compound	symmetry	system	method	remark	result
InCu$_{2}$Pd$_{8}$(100)	C2/m, No. 12	film thickness 13.2 Å	r²SCAN+SOC	doubtful: it includes the strain energy of another functional's geometry	surface energy 1.76 J/m^2
ZrHfS$_{4}$	C2/m, No. 12	free-standing 2D crystal, 2 ML	rev-vdW-DF2	-	E$_{vac}$ − E$_{CBM}$ 5.46 eV